First-principles data

Q: What does LDA give for PbMnSeTe (Pmn2₁, #31) (remark: not the ground state)?
A: The atomic volume is 28 Å³/atom.

Task: estimate the PBEsol result for NiB (Cmcm) (+4.5% shear strain between [010] and [100]).
Answer: frequency of the lowest Γ-point optical mode (negative values denote imaginary frequencies) 208.7 1/cm

Q: What does SOGGA11 give for RuSc₄Mg₃ (P4/mmm, #123)?
A: The E_form is -0.2 eV atom⁻¹.

Q: What does r²SCAN give for MgBaTe₂ (Cmcm, #63)?
A: The ρ is 4.675 g/cm3, the mean nearest-neighbour (NN) spacing is 2.956 Å, the cell parameter a is 4.630 Å, the b is 15.72 Å, the c-axis lattice parameter is 8.138 Å and the avg. NN distance at the Te site (2 neighbors) is 2.770 Å.

Task: estimate the optB88-vdW result for W2AlC (P63/mmc) (-1.5% biaxial strain in the (10-10) plane).
Answer: atomic volume 13 Å³/atom

Q: What does PET-OMAD-S (machine-learned potential) give for In2SnPb (I-4m2) (+1% uniaxial strain along [010]) (remark: doubtful: it relaxed to a cell whose proportions differ from the given one's by over 8%)?
A: The atomic volume is 27 Å³/atom.

Task: estimate the BEEF-vdW result for TiV2SiC4 (P3m1).
Answer: E_form 0.0 eV atom⁻¹

Q: What does r2SCAN+D3(BJ) give for Al₂Ca₃O₆ (I4/mmm, #139)?
A: The calculated Eg (direct) is 3.303 eV.

Q: What does HISS give for YGe₃ (Cmcm, #63)?
A: The atomic volume is 20 Å³/atom.

Task: estimate the HSE12s+SOC result for GaZn₂W (P4/mmm, #123).
Answer: N(E) within ~0.2 eV of EF 0.450 states/eV per atom and Fermi velocity averaged over the Fermi surface 5.010 10⁵ m/s

Q: What does LDA give for Cd₅SeTe₄ (R3m, #160)?
A: The atomic volume is 32 Å³/atom.

Task: estimate the WC result for magnesite (MgCO3) (R-3c) (+1.5% biaxial strain in the (0001) plane, other dimensions held).
Answer: calculated E_gap 4.9 eV

Q: What does MN15 give for Hg₃BeMg₂Te₆ (P3m1, #156) (on the lattice of Mg2BeCd3Te6)?
A: The calculated E_gap is 1.7 eV.

Q: What does PBEsol give for MoHf₂SiC₄ (P3m1, #156) (+1.5% uniaxial strain along [1-100])?
A: The atomic volume is 13 Å³/atom.

Task: estimate the PBEsol result for hexagonal delafossite CuYO₂ (-0.8% uniaxial strain along [0001]).
Answer: frequency of the lowest Γ-point optical mode (negative values denote imaginary frequencies) 34.34 1/cm, direction-averaged optical dielectric constant 5.076, long-wavelength index of refraction (isotropic average) 2.253 and optical anisotropy Δn (ne − no) -0.140

Task: estimate the optPBE-vdW result for YAu2Si2 (I4/mmm).
Answer: E_form -0.5 eV atom⁻¹